Computed values

compound, case, theory, result
the first transition state in the aqueous cleavage of the Si-O bond of Si(OH)3-OSi(OH)3 (a cluster model of SiO2) by F⁻, "no further explicit waters, etchant at 1 mol/L, associative path; at this point: Si-F forms", ωB97M-V/SMD//B3LYP-D4, Wiberg bond order between the central Si and the leaving O 0.67; IAO atomic charge at the Si centre 1.92 e; partial charge on the leaving oxygen from intrinsic atomic orbital analysis -1.03 e; Wiberg bond index of the forming Si–F bond 0.24
second transition state in the aqueous cleavage of the Si-O bond of Si(OH)2F-OSi(OH)3 (a cluster model of SiO2) by NH2OH (by its O), "3 further explicit waters, etchant at 1 mol/L, associative path; at this point: 3 H transfers", ωB97M-V/SMD//B3LYP-D4, Wiberg bond order between the central Si and the leaving O 0.41; IAO atomic charge at the Si centre 1.91 e; partial charge on the leaving oxygen from intrinsic atomic orbital analysis -0.91 e